First-principles data

compound & space group & method & remark & highest Γ-point phonon frequency [cm^-1] \\
\hline
WMoRuNi & Pmm2 & HSE06 hybrid DFT & without LO-TO splitting & 235 \\